First-principles data

Si(OEt)4 adsorbed on amorphous HfO2 with 6.7 F per nm² (coverage 0.84 per nm², intact) was studied in r²SCAN+rVV10 (remark: one small patch, and a learned potential made the glass; the surface is metastable, as it has a lower form), where its surface deformation energy equals 0.46 eV, its deformation energy of the adsorbate equals 0.48 eV, its interaction energy between the deformed adsorbate and the deformed surface equals -3.34 eV and its E_ads,nl (nonlocal dispersion part of the adsorption energy) equals -0.83 eV.